First-principles data

| Compound | Symmetry | Functional | Result |
|---|---|---|---|
| iron diboride | P6_3/mmc, #194 | r2SCAN+SOC | magnetic anisotropy constant 1.16 MJ/m³; magnetic anisotropy energy 0.17 meV per magnetic atom |
| Ni2Pt5Cu2 | C2/m, #12 | r2SCAN meta-GGA | field gradient's asymmetry (Ni) 0.41 |